Calculated properties

With RPBE on rescaled rev-vdW-DF2 geometries, we obtain for subsurface interstitial B under the Cu(111) surface (2.0 B atoms/nm², most stable site 2.15 to 4.3 Å deep) (remark: the same calculation in rev-vdW-DF2 missed its lab check on pure metals) a formation energy of absorbed B from gas-phase BH₃ with 3/2 H₂(g) as by-product (negative means exothermic) of 0.75 eV and an energy relative to adsorbed B of -0.46 eV.
Calculations on diffusion of the Co_Ir-v_Ir complex in iridium (path: the lowest for long-range travel) with DFT-PBEsol (remark: this method missed its lab check) yield a minimum eigenvalue of ΔPij = Pij(saddle) − ⟨Pij(ground state)⟩, averaged over orientations, P being the elastic dipole tensor (positive for expansion) of -0.9 eV, a ΔP2 (ΔP1 ≤ ΔP2 ≤ ΔP3), principal values of the saddle-point elastic dipole minus the orientation-averaged ground-state dipole, positive = expansive of 3.2 eV and a highest principal value of the activation elastic dipole tensor (saddle point minus orientation-averaged ground state, positive for expansion) of 14.6 eV.
Calculations on a defect pair of carbon replacing silicon and nitrogen replacing oxygen (C_Si–N_O) in α-quartz silicon dioxide in P3₂21, #154 (charge 0, spin 1/2, about C1 symmetry, nucleus: O with 2 Si at 1.61 Å, 2.74 Å from the atom with the most spin) with PBEsol on HSE06 geometries yield a ¹⁷O Fermi contact term of -1.53 MHz, an anisotropic ¹⁷O hyperfine coupling constant b (A∥ = a + 2b) of -6.61 MHz, a ¹⁷O nuclear quadrupole coupling e²Qq/h of -5.10 MHz and a N↑ − N↓ in the atom's Voronoi cell of 0.038 electrons.
With ωB97M-V/SMD//B3LYP-D4 with no outer waters, we obtain for the singly charged C₂H₆NO₂ cation in the aqueous phase (singlet, protonated at amine N and carboxyl O; ligand, in any protonation state: glycinate) a minimum donor-atom IAO partial charge of -0.58 e and an intrinsic atomic orbital (IAO) charge of the most positive hydrogen of 0.439 e.
With ωB97X-D3(BJ), we obtain for gaseous GeMe3(OCH2CF3)⁻ (doublet, anion of: trimethyl(2,2,2-trifluoroethoxy)germane) (remark: the ion is at best metastable) a minimum Ge–C distance between central atom and ligand of 1.983 Å, a longest Ge(center)–C(ligand) distance of 2.074 Å, an internuclear separation R(Ge–O) of 2.066 Å, a minimum bond angle θ(C–Ge–C) of 98 °, a widest C–Ge–C angle of 105 ° and a C-Ge-O bond angle (min.) of 89 °.
With HSE06 on r2SCAN+rVV10 geometries, we obtain for Mg/Hf co-doped zinc-blende GaN (12.5% Mg and 12.5% Hf, as fractions of cation sites) (relaxed lattice parameters and positions (zero stress), one Ga₃₆Mg₆Hf₆N₄₈ SQS, no configurational averaging) (remark: not checked against measurements) a total energy relative to the wurtzite structure of 21.4 meV per formula unit.
Calculations on the gas-phase reaction Pb(OEt)4 → PbH(OEt)3 + MeCHO with ωB97M-V//PBE0-D3(BJ) (remark: not checked against measurements) yield a 298 K reaction enthalpy of 41.0 kJ mol⁻¹, a reaction Gibbs free energy at 298 K and 1 bar of -12 kJ mol⁻¹, a reaction Gibbs free energy at 500 K and 1 bar of -52 kJ mol⁻¹ and a reaction Gibbs free energy at 700 K and 1 bar of -91 kJ mol⁻¹.
Calculations on wurtzite Al0.75Sc0.25N with Ca on 2.08% of the cation sites and Si on 2.08% of the cation sites (stress-free, one quasi-random Al34Sc12SiCaN48 cell) with DFT (LDA) (remark: the same calculation in r2SCAN+rVV10 missed its lab check) yield a kt² of 17.8 %.
With DFT (r2SCAN), we obtain for an In atom (bonded to 6 O; to 5 O without the defect; 2.87 Å from the defect) at an O vacancy holding two H (charge +2; as one H on metal and a hydroxyl; the missing O was bonded to 4 In; nearest metals In at 2.0 Å, In at 2.1 Å, In at 2.4 Å, In at 2.6 Å and In at 3.5 Å) in a-In-Zn-O (cation ratio In:Zn = 1:1) (remark: such values missed their lab check, which had only other elements; a learned potential made the glass) a ¹¹⁵In quadrupolar coupling constant C_Q of -141 MHz and a quadrupolar asymmetry parameter ηQ of 0.66.
Calculations on monoclinic TaS3 in P21/m (r2SCAN structure, axes b < a < c) with LAK (remark: without dispersion, so weakly bound layers or chains may lie too far apart) yield a ρλ product (constant mean free path, from the direction-averaged conductivity) of 66.8 ×10⁻¹⁶ Ω m².
With PBE0-D3(BJ)/SMD//B3LYP-D4 with no outer waters, we obtain for the aqueous conversion of [In(C6H4O2)(H2O)4]⁺ (octahedral, singlet, ligand bound by 2 phenolic O) to [In(C6H5O2)(OH)(H2O)3]⁺ (octahedral, singlet, ligand bound by 1 phenolic O and 1 phenolic OH, protonated at coordinated phenolic O) (balanced by liquid water; ligand, in any protonation state: catecholate) (remark: not checked against measurements) a Gibbs energy change under standard-state conditions at 25 °C of 21.9 kJ mol⁻¹.
Calculations on the reaction Be (adatom) + Ga (top layer) → Be (top layer) + Ga (adatom) (an adatom's exchange into the top layer) on clean (110)-oriented GaP surface (slab model with a 1.25 nm² lateral cell) with transition-state theory on HSE06-D3(BJ)//r2SCAN+rVV10 (remark: not checked against measurements) yield a log10 k_int (k_int in s⁻¹, from an intermediate) at 400 °C of 7.7, a log10 k_int (k_int in s⁻¹, from an intermediate) at 550 °C of 8.6 and a log10 k_int (k_int in s⁻¹, from an intermediate) at 700 °C of 9.3.
With r2SCAN+rVV10, we obtain for a shorted BaTiO₃ FeCAP (P4mm phase, (001) orientation) with SrO-terminated SrRuO₃(001) on both sides (17 cation planes thick, ending in TiO2, cubic perovskite SrRuO3 strained to fit the film, abrupt single-domain model, with Zr in place of all the outermost cations at its top interface, polarized toward the top interface, at the interface that the polarization points away from) (remark: not checked against measurements) a vertical distance between the outermost film cations and the electrode's surface plane of 1.96 Å, a buckling Δz of the first electrode plane of 0.09 Å, a net Bader charge on the half of the electrode adjacent to the interface of 1.68 e/nm², a mean O Bader charge (outermost O sites of the film) of -1.31 e and a maximum vertical offset Δz of the film's O from its outermost cations (positive toward the electrode) of 0.12 Å.
Calculations on chromium at an interstitial site (Crᵢ) in PZT 50/50 in R3m, #160 with hybrid DFT (HSE06) (remark: a lower state may be missing; this method missed its lab check on levels) yield a no-phonon line energy for electron trapping by the defect in charge state +3 of 1.99 eV, a Franck–Condon shift for electron capture at charge +3 of 0.62 eV, an average phonon energy for electron capture in charge state +3 of 63 meV, a classical electron capture barrier for charge state +3 of 0.76 eV, a PL band maximum ħω_max for radiative capture of a CBM electron in charge state +3 of 1.37 eV and an emission linewidth at 300 K for electron capture by the +3 charge state of 0.51 eV.
Calculations on heavily doped InGaZnO₄ (R3m) in which 3.1×10²¹ hydrogen atoms per cm³ replace 6.25% of the oxygen atoms (crystal with Ga and Zn in separate layers, periodic array of neutral dopants, site beside 1 Ga and 3 Zn, at the undoped r2SCAN lattice, no spin-orbit coupling) with LAK on r2SCAN geometries (remark: not checked against measurements) yield a doping-induced valence band edge shift (aligned at the host cores) of -0.306 eV, an unfolded weight at the valence band edge Ev of 58 %, a H-projected weight of the valence-band edge of 0.0 %, a conduction-band shift ΔEc relative to the undoped crystal, aligned at the host cores of 0.344 eV, an unfolded spectral weight of the conduction band minimum of 86 % and a hydrogen character of the conduction band edge of 4.0 %.
Calculations on a full inhibitor layer of (dimethylamino)trimethylsilane (bound by SiMe3(NMe2) → SiC3H9* + C2H6N*) on O-precovered Ru(0001) (θ = 0.25 ML, hcp hollows, 2×2 structure) (surface cell area 1.76 nm², 1.1 molecules nm⁻²) with r2SCAN+rVV10 yield a surface work function of 3.73 eV.
With HSE06-D3(BJ)//r2SCAN+rVV10, we obtain for the reaction P(SiH3)3(g) → P(SiH3)2* + SiH3* (dissociative adsorption) at two neighbouring rebonded atoms at a step's foot (bare Si and bare Si) on otherwise H-covered Si(001)-(2×1) with SB steps (rebonded) (slab model with a 4.73 nm² lateral cell) (remark: not checked against measurements) a ΔE_ads before reaction (negative if bound) of -1.98 eV and a reaction energy relative to the separated reactants of -3.27 eV.
Calculations on the F–F complex, with each F sitting off-centre in its own Al vacancy, in aluminum in Fm3̄m, #225 (108-atom host supercell) with DFT (r2SCAN) (remark: this method missed its lab check on indium's pairs in Cu and Ag; may include binding to the vacancy beside F; the two sharing one site, which wasn't tried, may be lower; the interaction reaches far, so further shells and periodic images may matter) yield a binding energy of the lowest-energy configuration found (positive = attractive) of 1.115 eV.
Calculations on an oxygen vacancy defect (v_O) in hexagonal lanthanum(III) oxide in P3̄m1, #164 (charge -2, spin 1, on the O site with 4 La at a mean 2.39 Å, about C3v symmetry, nucleus: La with 7 O at 2.36 to 2.78 Å, 5.43 Å from the atom with the most spin, mean of 3 alike) with PBEsol on HSE06 geometries yield a N↑ − N↓ in the atom's Voronoi cell of 0.035 electrons.
With r2SCAN ΔSCF, we obtain for an O atom (neighbours Ga at 1.89 Å (which has 5 O), In at 2.06 Å (6 O), In at 2.25 Å (5 O)) in amorphous In-Ga-Zn oxide (In:Ga:Zn = 2:2:1) (defect-free, quenched sample 6) (remark: not checked against measurements; a learned potential made the glass) an O 1s binding energy relative to the average for oxygen in the defect-free film of -0.24 eV.
Calculations on gaseous SiCl3(OCH2CF3)⁺ (doublet, cation of: trichloro(2,2,2-trifluoroethoxy)silane) with ωB97X-D3(BJ) yield a maximum Hirshfeld spin population ρs(Cl) of 0.01 and a Hirshfeld spin population on the 2,2,2-trifluoroethoxo ligand of 0.96.
With harmonic transition-state theory on optB88-vdW//rev-vdW-DF2, we obtain for the surface reaction SiFI₂* → SiFI* + I* on the Ni-terminated δ-Ni₂Si(100) surface (axes b < a < c) (remark: the same calculation in rev-vdW-DF2 missed its lab check on barriers; an adsorbate has partly split; no saddle, as the path falls straight to the products) a log10(k_rev/s⁻¹) at 300 °C, per site at unit coverages of 6.6.
Calculations on CH2C(CH2)CCH adsorbed on Ru/Si-terminated CsCl-type RuSi(110) with rev-vdW-DF2 (remark: this method missed its lab check) yield a formation energy w.r.t. CH₄(g) + H₂(g) of 5.89 eV.
With ωB97X-V, we obtain for the gas-phase ligand-exchange TS for MoF₆ + AlI₃ → MoF₅I + AlFI₂ (2-step reaction in the singlet state, step 2) a magnitude of ν_imag of 46 cm^-1 and a sum of Hirshfeld atomic charges Σq over the fragment from reactant 1 of -0.06 e.
With PBE0-D3(BJ), we obtain for the gas-phase reaction Ge(NEt2)4 + H2O → Ge(NEt2)3(OH) + HNEt2 (remark: not checked against measurements; the barrier from the reactants' complex may be much higher) a single-step enthalpy barrier at 298 K from separated reactants of 74.9 kJ mol⁻¹ and an entropy change from separated reactants to the transition state of one step (298 K, 1 bar) of -181 J/(mol K).
With r2SCAN+rVV10//rev-vdW-DF2, we obtain for dissociation of adsorbed AlCl₃ into AlCl₂* and Cl* on Al-terminated θ-CuAl₂(001) (remark: the same calculation in rev-vdW-DF2 missed its lab check) an intrinsic activation energy of the surface step, from the adsorbed reactant of 0.33 eV and an Ea,app (from the gas-phase reactant) of -1.47 eV.
With HSE06 ΔSCF on r2SCAN geometries, we obtain for an O atom (of a hydroxyl; neighbours Zn at 1.98 Å (which has 3 O), Zn at 2.06 Å (5 O), In at 2.27 Å (7 O); H at 0.972 Å; 0.97 Å from the defect) at interstitial H (charge -1; as a hydroxyl; nearest metals Zn at 2.4 Å, Zn at 2.5 Å, Zn at 2.5 Å, Zn at 2.5 Å and Zn at 2.6 Å) in a-In-Zn-O (cation ratio In:Zn = 1:5) (remark: a learned potential made the glass; it may ionize in a larger cell; metals trap two of the electrons, and in HSE06 such forms are almost never as stable as charge +1; without the cell's charged background, about 0.2 eV higher per unit of positive charge) an O 1s binding energy relative to the average for oxygen in the defect-free film of 1.28 eV.
Calculations on Al on Ga's site next to interstitial O in InGaZnO4 in P2/m (Ga and Zn ordered in rows, charge +1, spin 1/2, about Cs symmetry, nucleus: In with 6 O at 2.16 to 2.24 Å, 4.62 Å from the atom with the most spin) with hybrid DFT (HSE06) (remark: the isotropic part lacks core polarization) yield a ¹¹⁵In HFC tensor principal value closest to zero of -10.3 MHz, an intermediate-magnitude principal value of the ¹¹⁵In hyperfine tensor of -10.7 MHz and an A(¹¹⁵In) principal value (largest in magnitude) of -11.0 MHz.
With CCSD(T)//ωB97X-D3(BJ), we obtain for gaseous CaI2 (name: calcium diiodide) (remark: not checked against measurements) a first vertical ionization energy of 9.33 eV, an adiabatic ionization energy (AIE) including structural rearrangement of the cation of 8.63 eV and an AEA of 1.28 eV.
With HSE06 on r2SCAN+rVV10 geometries, we obtain for Y on the Hf sublattice paired with a missing O atom at the 180° ferroelectric domain wall on (100) in polar orthorhombic (Pca2₁) Hf₀.₅Zr₀.₅O₂ (tetragonal pattern maintained, in-register polar layers, cation planes alternating along the c axis, defect charge +1, sites (0, 0, 0) and (0.25, -0.25, 0.25) in nonpolar parent coordinates, O site with CN = 3, DW area per defect 51 Å²) (remark: not checked against measurements; the defect changes its form as the wall passes; uncorrected for its images' field, which can attract the wall) an absolute value of the defect energy difference between the two domains of 0.126 eV.
With r2SCAN+rVV10, we obtain for RuCp2 adsorbed on hydroxylated β-Ga2O3(010), with 5.8 terminal OH and 5.8 bridging OH per nm² (undissociated, 0.73 molecules/nm²) a surface preparation energy (distortion to the adsorption geometry) of 0.08 eV, a distortion energy of the adsorbate, E_dist,ads of 0.02 eV, an interaction energy between the deformed adsorbate and the deformed surface of -1.02 eV and a non-local dispersion part of the adsorption energy of -0.55 eV.
Calculations on the reaction O-H* + MoO2Cl2 → O-MoO2Cl* + HCl at a full inhibitor layer of 3-hexyne (bound by hexyne + H* → C6H11*; 2.7 per nm²) on amorphous TiO₂ with 4.1 OH/nm² (1.46 nm² of surface per supercell) with rev-vdW-DF2//r2SCAN+rVV10 (remark: not checked against measurements; one patch of a glass that a learned potential made) yield an energy of the adsorbed products relative to the separated reactants of -0.32 eV.